Computed values

wurtzite Al0.67Sc0.33N with Ga on 33.3% of the cation sites, stress-free, one quasi-random Sc16Al16Ga16N48 cell, lowest unconstrained path found for polarization reversal in 48 formula units by HSE06 on r²SCAN+rVV10 geometries -> computed band gap (at the transition state) 3.8 eV
In-doped rocksalt Al0.75Sc0.25N with 2.08% of the cation sites substituted, σ = 0, single SQS configuration, Al35Sc12InN48 by DFT-PBEsol (remark: the same calculation in HSE06 missed its lab check) -> computed band gap (counting any defect levels) 1.8 eV